Simulation summary

Task: estimate the RPA@PBEsol//r²SCAN+rVV10 result for AlMe3 adsorbed on α-quartz SiO2(0001) with 9.7 geminal silanols per nm² (adsorbed without dissociation, 0.70/nm²) (remark: not checked against measurements; counts from the monomer, though the vapour can be largely dimers).
Answer: electronic adsorption energy ΔE_ads, exothermic negative -0.76 eV